Computed values

When FeNiP (Pnma) is calculated with DFT (r2SCAN), the modulus of elasticity in shear is 78 GPa and the Young's modulus (Y) is 202 GPa.

We ran DFT (r2SCAN) on CuNi6Zr2 (#12) and found that its modulus of elasticity in shear is 78 GPa and its Young's modulus (Y) is 206 GPa.

When Zn2Ba3Sb4 (#12) is calculated with DFT (r2SCAN), the modulus of elasticity in shear is 21 GPa and the Young's modulus (Y) is 52 GPa.

When scandium oxysulfide (#194) is calculated with DFT (r2SCAN), the modulus of elasticity in shear is 75 GPa and the Young's modulus (Y) is 193 GPa.

When calcium orthogermanate (#227) is calculated with DFT (r2SCAN), the modulus of elasticity in shear is 71 GPa and the Young's modulus (Y) is 183 GPa.

When Mo5GeB2 (#140) is calculated with DFT-LDA, the modulus of elasticity in shear is 137 GPa and the Young's modulus (Y) is 355 GPa.

When ZnP (#61) is calculated with r2SCAN+rVV10, the modulus of elasticity in shear is 56 GPa and the Young's modulus (Y) is 139 GPa.

We ran r2SCAN+rVV10 on Y2AsO (#166) and found that its modulus of elasticity in shear is 62 GPa and its Young's modulus (Y) is 156 GPa.

When Sc5O2 (#15) is calculated with r2SCAN+rVV10, the modulus of elasticity in shear is 66 GPa and the Young's modulus (Y) is 164 GPa.

When MnSmSi (#129) is calculated with DFT (r2SCAN), the modulus of elasticity in shear is 59 GPa and the Young's modulus (Y) is 143 GPa.

We ran r2SCAN+U on GaV2O4 (I41/amd) and found that its modulus of elasticity in shear is 73 GPa and its Young's modulus (Y) is 195 GPa.

We ran DFT (r2SCAN) on BeZnSi2P4 (I-4) and found that its modulus of elasticity in shear is 67 GPa and its Young's modulus (Y) is 164 GPa.

When TaBi7Si8O28 (#1) is calculated with DFT (r2SCAN), the modulus of elasticity in shear is 35 GPa and the Young's modulus (Y) is 93 GPa.

We ran DFT (r2SCAN) on Zr6CN3 (#146) and found that its modulus of elasticity in shear is 111 GPa and its Young's modulus (Y) is 280 GPa.

When Rh6MnMg5 (#65) is calculated with DFT (r2SCAN), the modulus of elasticity in shear is 73 GPa and the Young's modulus (Y) is 185 GPa.

When rubidium pentafluoroaluminate (#62) is calculated with DFT (r2SCAN), the modulus of elasticity in shear is 24 GPa and the Young's modulus (Y) is 61 GPa.

We ran DFT (r2SCAN) on CrSc23Y8O48 (#3) and found that its modulus of elasticity in shear is 79 GPa and its Young's modulus (Y) is 207 GPa.

When CNGS (CNGS) is calculated with r2SCAN+rVV10, the modulus of elasticity in shear is 42 GPa and the Young's modulus (Y) is 113 GPa.

We ran DFT (r2SCAN) on In3Ni2Sr3 (#63) and found that its modulus of elasticity in shear is 19 GPa and its Young's modulus (Y) is 49 GPa.

When Al2Hf5C3 (#166) is calculated with DFT (r2SCAN), the modulus of elasticity in shear is 124 GPa and the Young's modulus (Y) is 294 GPa.

When Zr2GeTe (#194) is calculated with DFT (r2SCAN), the modulus of elasticity in shear is 47 GPa and the Young's modulus (Y) is 120 GPa.

When Sr3Al2O6 (R32) is calculated with DFT (r2SCAN), the modulus of elasticity in shear is 46 GPa and the Young's modulus (Y) is 115 GPa.

We ran r2SCAN+rVV10 on SbAsSe3 (#14) and found that its modulus of elasticity in shear is 14 GPa and its Young's modulus (Y) is 34 GPa.

We ran DFT (r2SCAN) on Ga2HgO4 (#227) and found that its modulus of elasticity in shear is 50 GPa and its Young's modulus (Y) is 137 GPa.

We ran DFT (r2SCAN) on TiSc4N4 (#166) and found that its modulus of elasticity in shear is 86 GPa and its Young's modulus (Y) is 220 GPa.

We ran DFT (r2SCAN) on Bi2SnZn (#122) and found that its modulus of elasticity in shear is 19 GPa and its Young's modulus (Y) is 50 GPa.

We ran DFT (r2SCAN) on ZnTi3B4 (#47) and found that its modulus of elasticity in shear is 184 GPa and its Young's modulus (Y) is 423 GPa.

We ran r2SCAN+rVV10 on GaCsP (#71) and found that its modulus of elasticity in shear is 15 GPa and its Young's modulus (Y) is 37 GPa.

When Pb8Ge7VF48 (#2) is calculated with DFT (r2SCAN), the modulus of elasticity in shear is 14 GPa and the Young's modulus (Y) is 33 GPa.

When TiTl2TeO6 (#146) is calculated with r2SCAN+rVV10, the modulus of elasticity in shear is 25 GPa and the Young's modulus (Y) is 62 GPa.

We ran DFT (r2SCAN) on chalcopyrite SnBeAs2 and found that its modulus of elasticity in shear is 47 GPa and its Young's modulus (Y) is 114 GPa.

We ran r2SCAN+rVV10 on InYSe3 (#62) and found that its modulus of elasticity in shear is 33 GPa and its Young's modulus (Y) is 84 GPa.